Simulation summary

K2Al2O3F2 (C2/m), holes by r²SCAN+SOC -> highest power factor over relaxation time (300 K) 11 ×10¹⁰ W/(m K² s), highest power factor over relaxation time (600 K) 15 ×10¹⁰ W/(m K² s), highest power factor over relaxation time (900 K) 17 ×10¹⁰ W/(m K² s)